Compound	Case	Method	Fe–As distance to the 4 nearest As neighbors [Å]	Fe–As bond-stretching stiffness for each of the 4 As atoms closest to Fe [eV/Å²]
B3 AlAs	Fe incorporated on the Al sublattice, neutral charge state, spin magnetic moment 5 μ$_{B}$	DFT-HSE06	2.45	5.4
cubic BAs	Fe incorporated on the B sublattice, q = +1	DFT-r2SCAN	2.21	13.0